Within DFT-PBEsol, InCa2 [Pnma] (+2% biaxial strain in the (001) plane, other dimensions held) is found to have a calculated energy band gap of 0.00 eV.
Se2Cl [C2/m] was studied in GW (G₀W₀@r2SCAN), where its calculated energy band gap equals 1.44 eV.